DFT results

ordered K1.5Na0.5HOCl (Pm) / DFT (r2SCAN) / E_form -1.73 eV per atom
LiBa2NbO6 (Fm-3m) / DFT-PBEsol (remark: doubtful: a missing or small moment may come from starting with too little spin, or none) / E_form -2.38 eV per atom
RuSn2 (I4/mcm) / DFT (r2SCAN) / E_form -0.09 eV per atom
BaLa3Pd (I4mm) / PET-OMat-S (machine-learned potential) / E_form -0.14 eV per atom